First-principles data

FeCuS (#129) was studied in PBEsol, where its average volume per atom equals 12.6 A^3/atom.
Sn3SeS5 (P3m1) (+0.75% biaxial strain in the (0001) plane) was studied in HSE06+D3(BJ) (remark: without LO-TO splitting), where its ω_max(Γ) equals 366 1/cm.
Within HSE06, WO3 (Pm-3m) (+6.75% shear strain between [001] and [110]) is found to have a calculated bandgap of 1.68 eV. Measurements on WO3 (P21/c) find a band gap of 2.7 eV (n-type).
wurtzite MgSe (P63mc) was studied in r2SCAN, where its E − EZB equals -5.17 meV atom⁻¹.